At the PET-OMat-S (machine-learned potential) level, AsGeNa [P3m1] shows a shear modulus (Hill average) of 17.74 GPa, a Young's modulus (Hill average) of 44.96 GPa, an elastic constant C11 of 77.16 GPa, an elastic constant C12 of 20.05 GPa, an elastic constant C13 of 14.99 GPa and an elastic constant C33 of 45.42 GPa.

At the PBEsol level, BaF6Sn [R-3m] shows a shear modulus (Hill average) of 22.58 GPa, a Young's modulus (Hill average) of 59.59 GPa, an elastic constant C11 of 89.51 GPa, an elastic constant C12 of 44.90 GPa and an elastic constant C13 of 28.81 GPa.

At the PET-OMAD-S (machine-learned potential) level, AuGa2InLa [Imm2] shows a shear modulus (Hill average) of 28.49 GPa, a Young's modulus (Hill average) of 76.22 GPa, a Poisson's ratio (Hill average) of 0.338, a longitudinal speed of sound in a polycrystal of 3.576 km/s, a transverse speed of sound in a polycrystal of 1.770 km/s and an elastic Debye temperature of 212.6 K.

According to PBEsol, Pb3Si5 [Cm] has a shear modulus (Hill average) of 29.63 GPa, a Young's modulus (Hill average) of 75.21 GPa, a highest zone-centre vibration of the computed cell of 466.9 cm⁻¹, a Poisson's ratio (Hill average) of 0.269, a longitudinal speed of sound in a polycrystal of 3.974 km/s and a transverse speed of sound in a polycrystal of 2.233 km/s.

At the MACE-MPA-0 (machine-learned potential) level, MgScRh [P-62m] shows a shear modulus (Hill average) of 26.28 GPa, a Young's modulus (Hill average) of 71.83 GPa, an elastic constant C11 of 117.7 GPa, an elastic constant C12 of 70.09 GPa, an elastic constant C13 of 83.04 GPa and an elastic constant C33 of 101.6 GPa.

According to PET-OMAD-S (machine-learned potential), InNSc2Y [P4/mmm] has a shear modulus (Hill average) of 72.89 GPa, a Young's modulus (Hill average) of 176.2 GPa, an elastic constant C11 of 191.8 GPa, an elastic constant C12 of 72.86 GPa, an elastic constant C13 of 41.28 GPa and an elastic constant C33 of 212.1 GPa.

According to PBEsol, HgCd5S3Se3 [P3m1] has a shear modulus (Hill average) of 16.19 GPa, a Young's modulus (Hill average) of 44.31 GPa, an elastic constant C11 of 83.17 GPa, an elastic constant C12 of 44.96 GPa and an elastic constant C13 of 39.89 GPa.

At the PET-OMAD-S (machine-learned potential) level, AlV2 [I4/mmm] shows a shear modulus (Hill average) of 61.01 GPa, a Young's modulus (Hill average) of 160.3 GPa, an elastic constant C11 of 194.5 GPa, an elastic constant C12 of 153.3 GPa, an elastic constant C13 of 95.87 GPa and an elastic constant C33 of 216.2 GPa.

According to Stillinger-Weber (force field), Hg3S2Te [P3m1] has a shear modulus (Hill average) of 17.56 GPa, a Young's modulus (Hill average) of 47.68 GPa, an elastic constant C11 of 77.14 GPa, an elastic constant C12 of 43.34 GPa, an elastic constant C13 of 43.02 GPa and an elastic constant C33 of 90.28 GPa.

According to PET-OMat-S+D3(BJ) (machine-learned potential), Cu2SnCl6 [R-3] has a shear modulus (Hill average) of 12.53 GPa, a Young's modulus (Hill average) of 31.27 GPa, an elastic constant C11 of 49.48 GPa, an elastic constant C12 of 15.99 GPa, an elastic constant C13 of 7.14 GPa and an elastic constant C33 of 32.90 GPa.

At the PET-MAD-S 1.6 (machine-learned potential) level, Cu3HfSSe3 [R3m] shows a shear modulus (Hill average) of 17.30 GPa, a Young's modulus (Hill average) of 43.89 GPa, a highest zone-centre vibration of the computed cell of 368.1 cm⁻¹, an energy of mixing from HfCu3S4 and HfCu3Se4 in the P-43m structure of -5.924 meV/atom, a Poisson's ratio (Hill average) of 0.268 and a longitudinal speed of sound in a polycrystal of 3.047 km/s.

At the SevenNet-0 (machine-learned potential) level, B2GaLa2N2Ni [P-4m2] shows a shear modulus (Hill average) of 55.70 GPa, a Young's modulus (Hill average) of 149.8 GPa, an elastic constant C11 of 214.7 GPa, an elastic constant C12 of 137.2 GPa, an elastic constant C13 of 121.7 GPa and an elastic constant C33 of 259.7 GPa.

At the PET-OMat-S (machine-learned potential) level, Al3AsNP [Imm2] shows a shear modulus (Hill average) of 54.29 GPa, a Young's modulus (Hill average) of 136.7 GPa, a Poisson's ratio (Hill average) of 0.259, a Vickers hardness (empirical estimate) of 8.197 GPa, a longitudinal speed of sound in a polycrystal of 7.239 km/s and a transverse speed of sound in a polycrystal of 4.128 km/s.

According to vdW-DF3-opt2, NaZn2AlS4 [I-42m] has a shear modulus (Hill average) of 19.91 GPa, a Young's modulus (Hill average) of 53.85 GPa, an elastic constant C11 of 84.45 GPa, an elastic constant C12 of 50.89 GPa and an elastic constant C13 of 53.34 GPa.

At the PET-OMat-S (machine-learned potential) level, SrZnGa [Imm2] shows a shear modulus (Hill average) of 22.89 GPa, a Young's modulus (Hill average) of 56.27 GPa, a Poisson's ratio (Hill average) of 0.229, a longitudinal speed of sound in a polycrystal of 3.582 km/s, a transverse speed of sound in a polycrystal of 2.123 km/s and an elastic Debye temperature of 241.8 K.

According to PET-OMAD-S (machine-learned potential), Hg4Mg2S3Se3 [P1] has a shear modulus (Hill average) of 14.04 GPa, a Young's modulus (Hill average) of 38.67 GPa, a highest zone-centre vibration of the computed cell of 346.3 cm⁻¹, an energy of mixing from MgHg2S3 and MgHg2Se3 in the Cmc21 structure of -5.724 meV/atom, a Poisson's ratio (Hill average) of 0.377 and a longitudinal speed of sound in a polycrystal of 3.361 km/s.

At the optB88-vdW level, MnRhSnTi [F-43m] shows a shear modulus (Hill average) of 86.71 GPa, a Young's modulus (Hill average) of 225.2 GPa, an elastic constant C11 of 296.0 GPa, an elastic constant C12 of 131.6 GPa, an elastic constant C44 of 89.85 GPa and a Poisson's ratio (Hill average) of 0.299.

According to MACE-MPA-0 (machine-learned potential), Ni2O4Sn [Fd-3m] (remark: not the ground state) has a shear modulus (Hill average) of 53.74 GPa, a Young's modulus (Hill average) of 146.1 GPa, an elastic constant C11 of 221.2 GPa, an elastic constant C12 of 148.2 GPa, an elastic constant C44 of 69.69 GPa and a highest zone-centre vibration of the computed cell of 619.5 cm⁻¹.

At the PET-OMat-S (machine-learned potential) level, ordered Sn0.375Ge0.25Si0.375 [P3m1] shows a shear modulus (Hill average) of 24.33 GPa, a Young's modulus (Hill average) of 62.91 GPa, an elastic constant C11 of 83.61 GPa, an elastic constant C12 of 29.13 GPa, an elastic constant C13 of 31.04 GPa and an elastic constant C33 of 109.3 GPa.

At the SevenNet-l3i5 (machine-learned potential) level, C2CsCu [P4/mmm] shows a shear modulus (Hill average) of 16.43 GPa, a Young's modulus (Hill average) of 41.79 GPa, an elastic constant C11 of 35.38 GPa, an elastic constant C12 of 16.89 GPa, an elastic constant C13 of -1.26 GPa and an elastic constant C33 of 239.5 GPa.

According to r2SCAN, BaSi2 [P4332] has a shear modulus (Hill average) of 38.74 GPa, a Young's modulus (Hill average) of 94.91 GPa, an elastic constant C11 of 95.32 GPa, an elastic constant C12 of 38.58 GPa and an elastic constant C44 of 47.74 GPa.

According to PET-OMAD-S+D3(BJ) (machine-learned potential), As4Ga4HgSe [R3m] has a shear modulus (Hill average) of 31.98 GPa, a Young's modulus (Hill average) of 82.68 GPa, an elastic constant C11 of 113.4 GPa, an elastic constant C12 of 42.19 GPa, an elastic constant C13 of 38.28 GPa and an elastic constant C33 of 135.3 GPa.

At the PBEsol level, AgF6PbRb [P312] shows a shear modulus (Hill average) of 6.66 GPa, a Young's modulus (Hill average) of 18.06 GPa, an elastic constant C11 of 38.57 GPa, an elastic constant C12 of 27.97 GPa and an elastic constant C13 of 14.73 GPa.

At the PET-OMat-S (machine-learned potential) level, In3Mg3PdRh2 [P-62m] shows a shear modulus (Hill average) of 31.81 GPa, a Young's modulus (Hill average) of 85.09 GPa, an elastic constant C11 of 144.2 GPa, an elastic constant C12 of 74.57 GPa, an elastic constant C13 of 69.62 GPa and an elastic constant C33 of 94.09 GPa.

According to SevenNet-l3i5 (machine-learned potential), AuCuSi [F-43m] has a shear modulus (Hill average) of 27.39 GPa, a Young's modulus (Hill average) of 77.05 GPa, an elastic constant C11 of 164.9 GPa, an elastic constant C12 of 123.4 GPa, an elastic constant C44 of 32.98 GPa and a Poisson's ratio (Hill average) of 0.406.

At the SevenNet-l3i5 (machine-learned potential) level, Ca2P2Sr [P-3m1] shows a shear modulus (Hill average) of 21.52 GPa, a Young's modulus (Hill average) of 54.50 GPa, an elastic constant C11 of 72.34 GPa, an elastic constant C12 of 34.18 GPa, an elastic constant C13 of 25.41 GPa and an elastic constant C33 of 46.95 GPa.

At the PBEsol level, RhRuSnZn [F-43m] (remark: doubtful: differences from other cells or methods may come from unequal k-meshes, smearings or other settings) shows a shear modulus (Hill average) of 93.21 GPa, a Young's modulus (Hill average) of 242.5 GPa, an elastic constant C11 of 303.8 GPa, an elastic constant C12 of 152.8 GPa and an elastic constant C44 of 107.3 GPa.

According to PET-OMat-S (machine-learned potential), Ni4PdW [F-43m] has a shear modulus (Hill average) of 107.8 GPa, a Young's modulus (Hill average) of 279.1 GPa, an elastic constant C11 of 350.1 GPa, an elastic constant C12 of 165.2 GPa, an elastic constant C44 of 119.4 GPa and a Poisson's ratio (Hill average) of 0.295.

According to PBEsol, As2B4PSb [Pmm2] has a shear modulus (Hill average) of 121.3 GPa, a Young's modulus (Hill average) of 280.4 GPa, a Poisson's ratio (Hill average) of 0.155, a Vickers hardness (empirical estimate) of 18.32 GPa and a longitudinal speed of sound in a polycrystal of 7.614 km/s.

According to PET-OMat-S (machine-learned potential), GeMoNbTi [P4mm] has a shear modulus (Hill average) of 63.47 GPa, a Young's modulus (Hill average) of 168.5 GPa, an elastic constant C11 of 242.6 GPa, an elastic constant C12 of 123.3 GPa, an elastic constant C13 of 114.7 GPa and an elastic constant C33 of 279.2 GPa.

At the PBEsol level, MgO6Sr5 [C2/m] shows a shear modulus (Hill average) of 56.67 GPa, a Young's modulus (Hill average) of 142.3 GPa, a Poisson's ratio (Hill average) of 0.256, a longitudinal speed of sound in a polycrystal of 5.910 km/s and a transverse speed of sound in a polycrystal of 3.385 km/s.

According to MACE-MPA-0 (machine-learned potential), AlCu2Ni [I4/mmm] has a shear modulus (Hill average) of 48.49 GPa, a Young's modulus (Hill average) of 130.5 GPa, an elastic constant C11 of 169.8 GPa, an elastic constant C12 of 152.8 GPa, an elastic constant C13 of 112.0 GPa and an elastic constant C33 of 179.8 GPa.